According to HSE06, rhombohedral BaPdNiZn in R3m (remark: doubtful: it includes the strain energy of another functional's geometry) has a ΔEf of -0.4 eV per atom.
At the PBEsol level, Sc10TaGe5 in Amm2 (middle pair) shows a DOS near EF (about ±0.4 eV) of 0.837 states/eV per atom.
At the r2SCAN level, the point defect S_P (7-fold site) in hexagonal Sc2Ru12P7 in P-6 (1 in 14) shows a substitution energy E_sub of 0.9 eV.
According to HSE06, a neutral Ga interstitial in Sc3PdGa5 in P31m (27-atom cell, from the pure elements) (remark: doubtful: it includes the strain energy of another functional's geometry) has a formation enthalpy of 3.6 eV.
At the r²SCAN+D3(BJ) level, an isolated sheet of monoclinic Mo2SSeTe2 in Cm (3 layers) (remark: doubtful) shows a valence band maximum below the vacuum level of 5.2 eV.
According to HSE06+D3(BJ), orthorhombic TiMo3S6Se2 in Pmm2 has a DOS near EF (about ±0.4 eV) of 0.216 states/eV per atom.
According to PBEsol, Ti2TaSiGe5 in C2 has a bulk elastic modulus of 146 GPa.
At the r²SCAN+rVV10 level, the point defect Ga_Ge (site 4 of 6) in monoclinic SnGe3Si in Cm (1 in 18) shows a theoretical largest eigenvalue gap in the neighborhood of the Fermi level of 0.334 eV and a theoretical E_gap (HOMO-LUMO) of 0.000 eV.
According to HSE06, the (110) surface of LaGaSe2 in Pmc21 (10.2 Å film) has an avg. NN distance rNN of 2.654 angstrom, an extent of the slab's atomic coordinates along the surface normal of 9.476 angstrom and a minimum interatomic distance of 2.425 angstrom.
At the PBEsol level, cubic MgYCu4 in F-43m shows a theoretical electronic band gap of 0.0 eV.
At the SevenNet-0 (machine-learned potential) level, hexagonal Mg3NiPd2Ga3 in P-62m shows a ΔEf of -0.6 eV per atom.
At the PBEsol level, tetragonal Ca4BiTe2Br(100) surface in I4/mmm (15.7 Å film) shows a surface energy per unit area of 0.4 J/m^2.
At the r²SCAN+D3(BJ) level, the point defect v_Au⁰ (next to 1 Au and 2 Ge) in orthorhombic Ba2Au3Ge in Pmm2 (24-atom cell) shows a DOS near EF (about ±0.4 eV) of 0.523 states/eV per atom.
According to HSE06, the (100) surface of RuIr2Co in I4/mmm (3.7 Å film) (remark: doubtful) has a workfunction of 5.1 eV.
At the SevenNet-0 (machine-learned potential) level, orthorhombic W3CrB4(100) surface in Imm2 (6.1 Å film) shows a surface energy per unit area of 2.7 J/m^2.
According to HSE06, Ni substituting for Mn in Hf2Mn3Fe in R-3m (1 in 12) has a DOS near EF (about ±0.4 eV) of 0.393 states/eV per atom, a near-EF spin polarization of -18.65 %, a net magnetic moment of the simulation cell (spin only) of 34.18 μ_B and a largest on-site spin moment of 3.291 μ_B.